Simulation summary

* Mo4 W5 in P-3m1, using the Ta4W5 cell parameters: DFT (PBEsol) incompressibility 240 GPa
* BaLa2Pt in R-3m: DFT (PBEsol) incompressibility 20 GPa
* Cu2 Ga1 Pt1 Sc4 in R-3m: r2SCAN meta-GGA incompressibility 106 GPa
* MgTi3Fe4 in R-3m: EAM (force field) incompressibility 139 GPa
* Mg2RhAl3 in R-3m: HSE03 incompressibility 98 GPa
* Ge2 S1 Te3 Zn2 in P4/mmm: SevenNet-0 (machine-learned potential) incompressibility 48 GPa
* Ni1 Te1 in I4/m: r2SCAN meta-GGA incompressibility 82 GPa; vs experiment: Ni1 Te1 (P63/mmc): bulk modulus = 103 GPa
* Ag1 Co2 Ti2 in P4/mbm: DFT (PBEsol) incompressibility 173 GPa
* Nb3 Ta1 Ti4 in P4/mmm, using the Nb3TaMo4 cell parameters: r2SCAN meta-GGA incompressibility 162 GPa
* Cr1 Cu3 in I4/mmm, using the CrAl3 cell parameters: r2SCAN meta-GGA incompressibility 50 GPa
* Li1 Rh1 Tl1 V1 in F-43m: PET-OMat-S+D3(BJ) (machine-learned potential) incompressibility 150 GPa
* La3Au2Sn4 in C2/m: SevenNet-0 (machine-learned potential) incompressibility 53 GPa
* Li2 Pt1 Sr1 in Cmcm: PET-OMat-S (machine-learned potential) incompressibility 31 GPa
* Au6SnBi in Pmm2: DFT (PBEsol) incompressibility 92 GPa
* HgCd2SSe2 in Cm: PET-OMat-S+D3(BJ) (machine-learned potential) incompressibility 52 GPa
* Ag2 Al1 Ga1 S4 in I-4: PET-MAD-S 1.6+D3(BJ) (machine-learned potential) incompressibility 65 GPa